At the DFT-r2SCAN level, tetragonal barium calcium iridium nitride (BaCaIr₂N₂) (space group P4̄m2, no. 115) shows a volume-normalized absorption cross section of a small nanosphere in water (400–700 nm) of 26 μm²/μm³ and a volume-normalized absorption cross section of a small nanosphere in water (700–1350 nm) of 5.5 μm²/μm³.